First-principles data

| formula | symmetry | system | lab value | method | remark | result |
|---|---|---|---|---|---|---|
| Pb₃SSeTe | #156 | - | - | PW91 | - | effective mass of electrons 0.13 m_0 |
| L21 FeRu₂Si (110) | - | 4.2 Å thin film | - | DFT (PBEsol) | - | E_vac − EF 4.73 eV |
| Co₂SrP₂ (101) | #139 | 7.1 Å thin film | - | DFT (PBEsol) | - | density of states within about 0.2 eV of the Fermi energy 0.534 states/eV per atom; largest local magnetic moment (spin contribution) 0.000 Bohr magnetons |
| Al₂Ga₃P₅ | #8 | neutral Ga self-interstitial, 30-atom cell, chemical potentials of the pure elements | - | DFT (PBE) | - | defect formation energy 3.57 eV |
| InScN₂ (101̄0) | #166 | 3.8 Å thin film | - | DFT (PBEsol) | - | ionization potential (IP) 4.44 eV |
| ZnCdSe₂ (112̄0) | #156 | 4.1 Å thin film | - | HSE06@PBE | - | ionization potential (IP) 6.62 eV |
| Ga₉InAl₂Se₃S₉ | #157 | - | - | DFT-LDA | - | hole eff. mass (directional harmonic avg.) 0.345 m_0 |
| TiSiO₄ (010) | #65 | 9.5 Å thin film | - | rigid-ion Morse (force field) | - | E_surf 1.78 J/m2 |
| Cd₂Na₅As₃ | #139 | neutral Na self-interstitial, 30-atom cell, chemical potentials of the pure elements | - | r2SCAN meta-GGA | - | defect formation energy 0.59 eV |
| alpha-quartz GeO₂ (0001) | #152 | 5.8 Å thin film | - | DFT (PBE) | - | E_surf 1.58 J/m2 |
| GaTe | #160 | freestanding sheet, number of layers: 2 | GaTe (C2/m): ionisation energy = 4.95 eV | r2SCAN+D3(BJ) | doubtful | ionization potential (IP) 5.10 eV |
| NbNaSeS | #187 | - | - | HSEsol | - | theoretical bandgap energy 1.06 eV |
| beta-Zn₂BaAs₂ (101) | - | 11.7 Å thin film | - | PET-MAD-S 1.6 (machine-learned potential) | - | E_surf 0.65 J/m2 |
| Pt2GeSi | Pmc21 | (010) surface, 12.2 Å film | - | PET-OMat-S (machine-learned potential) | - | E_surf 1.48 J/m2 |
| CuPt-type GaInAs₂ | - | - | - | PET-OMat-S+D3(BJ) (machine-learned potential) | - | E_form -0.20 eV/atom |
| Sn₃S₅Se | #156 | neutral Se antisite on the S site (site 1 of 5), 36-atom cell, chemical potentials of the pure elements | - | PET-OMat-S+D3(BJ) (machine-learned potential) | - | defect formation energy 0.28 eV |